Calculated properties

crystal & symmetry & functional & remark & top zone-centre optical mode [cm⁻¹] \\
\hline
ScAgSrSe2S & Cmcm & DFT-r2SCAN & without LO-TO splitting & 283 \\
MnZn2Se3 & Cc & DFT-r2SCAN & without LO-TO splitting & 227 \\
MnHfAs2O8 & I-4m2 & r2SCAN+U & without LO-TO splitting & 927 \\
VZn2IO7 & Pc & DFT-r2SCAN & without LO-TO splitting & 939 \\
CeH2P2O6 & P-3m1 & r2SCAN+rVV10 & has imaginary modes; without LO-TO splitting & 2491 \\
Mo2MgO4 & Fd-3m & r2SCAN+U & without LO-TO splitting & 617 \\
orthorhombic perovskite CrScO3 & - & r2SCAN+U & without LO-TO splitting & 714 \\
C6H4CuN6O2 & P2_1/m & r2SCAN+rVV10 & without LO-TO splitting & 3244 \\